Calculated properties

VCo3 in P6_3/mmc, #194, -1.5% (0001) biaxial strain by MS0 => mean density of states in a window of roughly ±0.4 eV centred on E_F 0.599 states/eV per atom
Hf3O5 in C2/c, #15 by DFT (r2SCAN) (remark: doubtful: the average over energy may be far from the value at the Fermi level itself, and can even change the other way) => mean density of states in a window of roughly ±0.4 eV centred on E_F 0.215 states/eV per atom
Cr2OTeBr2 in Pmmn, #59, P = 1 GPa by rVV10 => mean density of states in a window of roughly ±0.4 eV centred on E_F 0.517 states/eV per atom, DOS spin polarization near E_F 84.71 %, maximum site-projected spin moment 3.067 μ_B
FeCu2Al4 in R-3m, #166, R-3m ordered phase, 50% dissimilar pairs by DFT-PBEsol (remark: doubtful: the average over energy may be far from the value at the Fermi level itself, and can even change the other way) => mean density of states in a window of roughly ±0.4 eV centred on E_F 0.422 states/eV per atom